Calculated properties

| Compound | Symmetry | System | Method | Remark | Result |
|---|---|---|---|---|---|
| β-Ga2O3 | C2/m | S_{O}, charge 0, at a 3-fold site of O, Cs symmetry, atom: the defect's S, with 3 Ga as neighbours | r2SCAN | - | on-site force constant along the stiffest axis (all other atoms fixed) 23.9 eV/Å²; middle eigenvalue of the on-site force-constant matrix with all other atoms held fixed 13.8 eV/Å²; self-force constant along the softest principal axis with the rest of the lattice frozen 10.7 eV/Å² |
| amorphous indium gallium zinc oxide with an atomic ratio of In:Ga:Zn = 2:1:3 | - | O atom (bonded to 1 In, 1 Ga and 2 Zn; 2.54 Å from the defect) at an O vacancy holding two H (charge 0; as two H on metals; the missing O was bonded to 3 In and 1 Zn; nearest metals In at 2.0 Å, Zn at 2.3 Å, In at 2.5 Å, In at 2.5 Å and Zn at 2.6 Å) | r2SCAN | not checked against measurements; a learned potential made the glass; with the core hole its sign may differ | initial-state O 1s binding energy relative to the average for oxygen in the defect-free film -0.65 eV; O 1s BE shift (initial state only, same atom, defective minus pristine) -0.39 eV |
| Hf substituted for one N atom 2.1 Å below the TiN(100) surface | - | Hf relaxes off the site | r2SCAN+rVV10 on rescaled rev-vdW-DF2 geometries | the same calculation in rev-vdW-DF2 missed its lab check on pure metals; metastable, as a structure with a displaced host atom lies over 1 eV lower | substitutional formation energy of Hf on the N site relative to bulk Hf and NH3(g) − 3/2 H2 12.26 eV; solute segregation energy (zero at the corresponding site 4.3 Å deep, negative where this site is more stable) 0.36 eV |
| clean GaN(10-10) surface | - | surface Ga atom (bonded to 3 N, and to N of the adsorbate; 0.1 Å below the adsorbate-free surface's top heavy atom; one of 2 alike) beside intact adsorbed N2H4, coverage 1.01 per nm² | PBEsol ΔSCF on r2SCAN+rVV10 geometries | its lab check passed, but had no case like this; its calibration, in a metal, may not carry over | Ga 2p3/2 binding energy (referenced to the vacuum level of the adsorbate-free surface, calibrated to one measured line) 1121.87 eV |
| missing oxygen atom with 2 added hydrogen atoms near the GaN(0001)/Al2SiO5 interface | - | 0.8 Å into the amorphous Al2SiO5 from interface 1, the Ga face, (0001), of GaN against Al2SiO5 | HISS | one site in one model; the passivant doesn't stay bonded at the defect; its depth differs with its charge; the same calculation in HSE06 missed its lab check | trap energy E_T − E_V for the +4/+2 transition, with respect to the GaN valence band 1.70 eV |
| amorphous Ga-Zn mixed oxide with a molar Ga-to-Zn ratio of 5:1 | - | O atom (neighbours Ga at 1.88 Å (which has 5 O), Ga at 1.93 Å (4 O), Ga at 1.94 Å (4 O); 2.35 Å from the defect) at interstitial H (charge -1; as H on metal; nearest metals Ga at 1.7 Å, Ga at 1.9 Å, Ga at 2.7 Å, Ga at 3.3 Å and Ga at 3.4 Å) | LAK on r2SCAN geometries | such values missed their lab check; a learned potential made the glass; usually not the lowest form at this charge | ¹⁷O NMR quadrupolar coupling parameter C_Q 4.33 MHz; EFG tensor asymmetry 0.31 |
| gas-phase reaction of RuCl2(CO)2 with CH4 giving the oxidative-addition product RuH(CH3)Cl2(CO)2 | - | - | ωB97M-V//ωB97X-D3(BJ) | this method missed its lab check on activation energies; a lower saddle may exist | relative enthalpy ΔH of the singlet TS in step 2 of 2 at 298 K (separated reactants as zero) 129.6 kJ mol⁻¹ |
| amorphous In-Ga-Zn oxide (In:Ga:Zn = 5:1:3) | - | O atom (bonded to 2 In, 1 Ga and 1 Zn; 2.59 Å from the defect) at an O vacancy holding two H (charge 0; as two H on metals; the missing O was bonded to 2 In, 1 Ga and 1 Zn; nearest metals Zn at 2.1 Å, Ga at 2.1 Å, In at 2.2 Å, In at 2.3 Å and In at 3.4 Å) | LAK on r2SCAN geometries | such values missed their lab check; a learned potential made the glass | ¹⁷O NMR quadrupolar coupling parameter C_Q 2.13 MHz |
| amorphous In-Ga mixed oxide with a molar In-to-Ga ratio of 1:2 | - | In atom (bonded to 6 O; 3.99 Å from the defect) at interstitial H (charge +1; as a hydroxyl; nearest metals Ga at 2.2 Å, Ga at 2.4 Å, Ga at 2.7 Å, Ga at 2.7 Å and Ga at 2.8 Å) | r2SCAN | not checked against measurements; a learned potential made the glass; includes a lasting rearrangement of the glass; without the cell's charged background, about 0.2 eV higher per unit of positive charge; with the core hole its sign may differ | initial-state In 1s binding energy relative to the average for indium in the defect-free film 0.20 eV; In 1s BE shift (initial state only, same atom, defective minus pristine) -0.02 eV |
| cleavage of the Hf-O bond in Hf(OSiH3)2(OH)-OSiH3 (a model cluster for Hf silicate) by aqueous HCl | - | 3 further explicit waters, etchant at 1 mol/L, its parts already together, a path on which the metal first binds the new group | ωB97M-V/SMD//B3LYP-D4 | this method missed its lab check; the metal has fewer neighbors than in many solids, so may react far more easily than its film; the metal may hold too few waters; ωB97M-V's barriers on metals are below measured ones; forms with a further bridge, which can be much lower, were left out | gas-phase electronic term ΔE‡_gas of the Gibbs energy of activation at 25 °C 51.6 kJ mol⁻¹; solvation contribution to the Gibbs free energy of activation (implicit solvent, 25 °C) 1.4 kJ mol⁻¹; ΔZPVE term in ΔG‡ (25 °C) 1.0 kJ mol⁻¹; ΔH‡_thermal (25 °C, excl. ZPE) -2.4 kJ mol⁻¹; entropy term (-TΔS) of the free energy barrier at 25 °C 10.7 kJ mol⁻¹ |
| monoclinic HfO2 | - | W_{i}, net spin 0 μB at charge +6 and 1 μB at charge +5 | DD-r2SCAN | an unsure charge correction | (6+/5+) thermodynamic transition level above the valence band edge 1.29 eV; (6+/5+) thermodynamic transition level below the conduction band edge 5.29 eV |
| Al2Pt | Fm-3m | oxygen interstitial migration | r2SCAN+rVV10 + harmonic transition-state theory on rescaled r2SCAN geometries and vibrations | not checked against measurements; the lowest interstitial has a host atom off its site, which may take a high barrier to reach; in the undisturbed crystal it would dissolve less, bind to vacancies more strongly and perhaps move faster; reaching this path from the most stable site may cost more | log10 of the diffusion coefficient in m²/s at 100 °C -19.9; log10 of the diffusion coefficient in m²/s at 400 °C -14.5; log10 of the diffusion coefficient in m²/s at 800 °C -11.9; diffusion E_a (local Arrhenius slope, 400 °C) 0.91 eV; log10 D_0 (D_0 in m²/s, T = 400 °C) -7.7 |
| clean NiAl(110) surface | - | N atom (in a molecule with no bond to the surface; bonded to 2 C and Ta; N-C 1.45 Å, N-Ta 1.97 Å) of intact adsorbed Ta(NMe2)5, coverage 1.08 per nm² | RPBE ΔSCF on r2SCAN+rVV10 geometries | its lab check passed, but had no case like this; the hole is probably overscreened in this small cell; a charge-transfer final state, so the main line may lie higher | N 1s core-level binding energy relative to E_F (calibrated against one experimental peak) 398.79 eV |
| gaseous MoF4(NH2) | - | name: amidotetrafluoromolybdenum | binary-encounter-Bethe (BEB) theory on G0W0 levels//ωB97X-D3(BJ) | not checked against measurements | total electron impact ionisation cross-section at 70 eV 11.0 Å²; total electron impact ionisation cross-section at 100 eV 11.7 Å²; total electron impact ionisation cross-section at 200 eV 10.5 Å²; total electron impact ionisation cross-section at 500 eV 6.80 Å²; total electron impact ionisation cross-section at 1000 eV 4.30 Å² |
| amorphous indium gallium zinc oxide with an atomic ratio of In:Ga:Zn = 1:1:4 | - | Zn atom (bonded to 4 O; 3.64 Å from the defect) at an O vacancy with one H 3.0 Å away (charge -1; as H on metal; the missing O was bonded to 1 In and 2 Zn; the metals nearest to the vacant site are In at 1.5 Å, Zn at 1.7 Å, Zn at 2.6 Å, Ga at 3.1 Å and Zn at 3.1 Å) | r2SCAN | such values missed their lab check; a learned potential made the glass; metals trap two of the electrons, and in HSE06 such forms are almost never as stable as charge +1 | nuclear quadrupole coupling constant C_Q of ⁶⁷Zn 24.6 MHz; EFG tensor asymmetry 0.17 |
| isolated Hf atom adsorbed at the B-type ledge of Al(111) (triangular microfacet geometry) | - | - | transition-state theory on RPBE with r2SCAN+rVV10's prefactor | the same calculation in r2SCAN+rVV10 missed its lab check on barriers; the adatom is metastable, as it's lower once it enters or rearranges the surface | single-path rate of terrace migration by hopping at 25 °C 2.6e+09 s⁻¹; single-path rate of terrace migration by hopping at 100 °C 9.7e+09 s⁻¹; single-path rate of terrace migration by hopping at 250 °C 4.4e+10 s⁻¹ |